Q: What does HSE06 on r2SCAN+rVV10 geometries give for zincblende ZnO with 12.5% Sc and 6.25% charge-compensating vacancies on the cation sublattice (stress-free, one quasi-random Zn39Sc6O48 cell) (remark: this method missed its lab check)?
A: The calculated band gap (counting any defect levels) is 2.64 eV.